First-principles data

According to r2SCAN meta-GGA, orthorhombic La$_{2}$Mg$_{5}$ (Ibam, #72) has an average Bader charge of La of 0.74 e and an average Bader charge of Mg of -0.30 e. At the r2SCAN meta-GGA level, hexagonal ScFe$_{6}$P$_{4}$ (P-6m2, #187) (remark: metallic, and in good metals electrons carry most of the heat) shows a ratio of bulk modulus to shear modulus of 1.28, a longitudinal wave speed c$_{L}$ of 6.50 km s⁻¹, a S-wave velocity V$_{S}$ of 4.02 km s⁻¹, an average sound velocity of 4.44 km s⁻¹, a T$_{D}$ of 578 K and a minimal lattice thermal conductivity (k$_{min}$) of 1.5 W/mK.